DFT results

## Cs2Na3LiF6 (cesium sodium lithium fluoride) (C2)
DFT (LDA) results
remark: doubtful: it includes the strain energy of another functional's geometry
mixing energy relative to CsNa2F3 and CsLi2F3 in the Immm structure: 8.673 meV per atom